Computed values

α-cristobalite SiO2(101) with 4.9 single silanols per nm², band of the symmetric C-H stretch of CH2 bonded to C and N (mixed with the symmetric C-H stretch of CH3 bonded to C; one mode per cell) at the reacting site after the step O-H* + SiMe3(NEt2) → O-SiMe2(NEt2)* + CH4, 1.6 nm² cell
functional: DFT (PBEsol)
remark: not checked against measurements; the product may have lower forms; rough, from few k-points
infrared intensity (per cell, summed over both in-plane directions): 38 km/mol